Computed values

Within DFT (r2SCAN), Se(As) (next to 1 B) in monoclinic Al4As3B2Sb3 (space group Cm) (16.7% Se doping) is found to have a computed energy gap between occupied and unoccupied states of 0.000 eV.
rhombohedral La2PTe (space group R3m) was studied in PET-OMat-S (machine-learned potential), where its bulk modulus K equals 59 GPa.
Ag(Ni) in rhombohedral Ir4Ni (space group R-3m) (substituted fraction x = 1/7) was studied in hybrid DFT (HSE06), where its DOS near E_F (about ±0.4 eV) equals 0.704 states/eV per atom.
Within PET-OMat-S (machine-learned potential), V(S)^{×} in monoclinic HgSSe2Zn2 (space group Cm) (36-atom cell, chemical potentials of the pure elements) is found to have an energy of formation of 1.8 eV.
Within DFT (LDA), V(In)^{×} (site 3 of 3) in monoclinic AlInP2 (space group Cm) (36-atom cell, chemical potentials of the pure elements) (remark: doubtful: it includes the strain energy of another functional's geometry) is found to have an energy of formation of 3.2 eV.
Within DFT (LDA), a 2D sheet of orthorhombic MoS2Se2W (space group Pmc21) (thickness of 2 layers) (remark: doubtful) is found to have a conduction-band effective mass of 0.64 m₀.
Within SCAN+rVV10, a neutral Te-on-Sb antisite in Na2ScSbTe4 (space group P2/m) (32-atom cell) is found to have a computed width of the largest electronic gap close to E_F of 0.743 eV and a computed energy gap between occupied and unoccupied states of 0.000 eV.
A neutral As vacancy in LiMnAs (space group P4/nmm) (24-atom cell, from the pure elements) was studied in DFT (PBEsol), where its energy of formation equals 3.5 eV.
La5YP2As4 (space group C2/m) was studied in hybrid DFT (HSE06) (remark: doubtful: it includes the strain energy of another functional's geometry), where its enthalpy of formation equals -1.8 eV per atom.
The (110) facet of tetragonal Al4ScY3 (space group P4/mmm) (film thickness 9.9 Å) was studied in hybrid DFT (HSE06), where its computed electronic band gap equals 0.0 eV.
V(Ir)^{×} (11-fold site) in hexagonal Ir6ScSi4 (space group P-6m2) (33-atom cell, chemical potentials of the pure elements) was studied in DFT (r2SCAN), where its energy of formation equals 1.8 eV.
Within DFT (r2SCAN), the (100) facet of orthorhombic Ir2Si (space group Pnma) (film thickness 7.9 Å) is found to have an average nearest-neighbor distance ⟨d_NN⟩ of 2.396 Å, a distance between the top and bottom atomic planes of the slab of 6.814 Å and a minimum interatomic distance of 2.310 Å.